AgAuIn₄ in P4/mmm, (101) surface plane, t_film = 11.3 Å
functional: DFT (PBEsol)
E_vac − EF: 4.08 eV

ordered Si₀.₂₅Ge₀.₇₅S₂ in I4̄2m
functional: HSE06+D3(BJ)
electron effective mass: 0.33 m0

HfSeTe in Cm, I_Te center (site 4 of 5), substituted fraction x = 1/10
functional: r²SCAN+rVV10
DOS within ~0.4 eV of EF: 0.249 states/eV per atom

As₅BiY₆ in C2/m
functional: LAK
DOS within ~0.4 eV of EF: 0.095 states/eV per atom

Pt2PdNi3 in P3m1, (11-20) surface, 4.0 Å film
functional: PET-OMat-S (machine-learned potential)
surface formation energy: 1.95 J/m^2

As₂LaZn₂ in P3̄m1, (101̄1) surface plane, t_film = 9.7 Å
functional: HSE06 hybrid DFT
E_vac − EF: 3.20 eV

Rb2NbVO2I8 in P-1
functional: DFT-LDA
net spin moment: 0.04 μB/atom

Co₃Fe₂ in R3̄m, (101̄1) surface plane, t_film = 6.4 Å
functional: MEAM (force field)
remark: not the ground state
surface formation energy: 2.25 J/m^2

Al₂SiTe in I4̄2d, (110) surface plane, t_film = 18.9 Å
functional: optB88-vdW
E_vac − E_VBM: 5.02 eV

Te₄Ti₅ in I4/m, Cl_Te center, substituted fraction x = 1/12
functional: r2SCAN meta-GGA
energy of substitution: 0.18 eV

monoclinic VTe2 in C2/m
functional: HSE03
DOS within ~0.2 eV of EF: 0.285 states/eV per atom
spin polarisation of the electronic states near the Fermi level: -10.79 %
max. atomic spin moment ms: 2.156 μB

La4PdPSe2 in P2/m
functional: HISS
DOS within ~0.4 eV of EF: 0.481 states/eV per atom
VRH shear modulus G: 33.15 GPa
polycrystalline Young's modulus (Hill): 86.07 GPa
ν_VRH: 0.298
longitudinal sound velocity vl (polycrystalline): 4.292 km/s
isotropic aggregate VS: 2.301 km/s

CaMgPd in Pnma, (010) surface, 8.6 Å film
functional: r²SCAN+SOC
E_vac − EF: 3.29 eV

Al₅GaN₆ in Amm2, neutral Vac_Ga center, vs. pure elements, 48 atoms/cell
functional: SCAN+rVV10
remark: doubtful: it includes the strain energy of another functional's geometry
formation enthalpy: 5.99 eV

C₃CoN₃Sr₃ in P6₃/m, (0001) surface plane, t_film = 8.0 Å
functional: HSE06 hybrid DFT
theoretical band-gap energy: 0.62 eV

ordered Ta₁.₆Nb₀.₄C in P1̄, Hf_Ta center (site 1 of 4), substituted fraction x = 1/16
functional: MS-PBEl
remark: doubtful: it includes the strain energy of another functional's geometry
energy of substitution: -0.12 eV

Pt2NiCu5 in Pbam
functional: HSE06 hybrid DFT
DOS within ~0.4 eV of EF: 0.362 states/eV per atom

Ba₄O₃S in Cmce
functional: DFT (PBEsol)
E_mix (ref. BaO and BaS, both P63/mmc): 106.3 meV atom⁻¹
hole conductivity effective mass (directional harmonic mean): 0.616 m0

AgGeTaO5 in C2/c, neutral H interstitial, 32-atom cell, from the pure elements
functional: optPBE-vdW
remark: doubtful: it includes the strain energy of another functional's geometry
formation enthalpy: 1.50 eV

F₆NaRb₂Tl in Fm3̄m, Pb_Tl center, substituted fraction x = 1/4
functional: TM
remark: doubtful: it includes the strain energy of another functional's geometry
energy of substitution: -0.24 eV

Sc₂Se₂Te in Immm, Bi_Te center, substituted fraction x = 1/9
functional: DFT (PBEsol)
energy of substitution: 1.91 eV

Ba₂Mg₃Si₄ in C2/m, Al_Mg center (site 2 of 3), 16.7% Al-doped
functional: MS0
DOS within ~0.4 eV of EF: 0.273 states/eV per atom

CaSnZn in P6₃mc, (101̄0) surface plane, t_film = 16.0 Å
functional: DFT (PBEsol)
DOS within ~0.2 eV of EF: 0.396 states/eV per atom

Cu3Nb2O8 in P-1, F substituting for O (site 4 of 4), 1 in 16
functional: DFT (PBEsol)
remark: not the ground state
DOS within ~0.4 eV of EF: 0.275 states/eV per atom
spin polarisation of the electronic states near the Fermi level: -47.27 %
net magnetic moment of the simulation cell (spin only): 4.986 μB
max. atomic spin moment ms: 0.581 μB

Mg₅Rh₆V in Cmmm, (010) surface plane, t_film = 12.9 Å
functional: r2SCAN meta-GGA
DOS within ~0.2 eV of EF: 0.428 states/eV per atom

ordered Ga₀.₆Al₀.₄P₀.₈As₀.₂ in Cm
functional: HSE06 hybrid DFT
theoretical band-gap energy: 1.89 eV

Zn2MgCdS3Se in Pm
functional: DFT (PBEsol)
ε∞ (isotropic average): 5.864
isotropically averaged refractive index n(λ → ∞): 2.422

In₄Ir₆ScZr₃ in Pm
functional: r2SCAN meta-GGA
DOS within ~0.4 eV of EF: 0.545 states/eV per atom
E_mix (ref. Sc₂Ir₃In₂ and Zr₂Ir₃In₂, both R3m): 2.807 meV atom⁻¹

AlAs₃Ga₅P₃ in P3m1
functional: r2SCAN meta-GGA
unit-cell edge length a: 3.934 Å
unit-cell parameter c: 19.28 Å

ordered Hf₀.₅Ti₀.₅As₀.₅P₀.₅ in P3̄m1
functional: PET-MAD-S 1.6 (machine-learned potential)
remark: without LO-TO splitting
highest-frequency Γ mode without LO–TO splitting: 393 cm-1

D022 Pd₃Ta in I4/mmm, Y_Pd center (site 2 of 2), substituted fraction x = 1/27
functional: PET-OMat-S (machine-learned potential)
energy of substitution: 1.46 eV

gadolinium tantalate in P2/c, vanadium on the Ta site, substituted fraction x = 1/4
functional: DFT (PBEsol)
theoretical largest spacing between adjacent energy levels near the Fermi level: 2.316 eV
theoretical energy gap between occupied and unoccupied states: 2.316 eV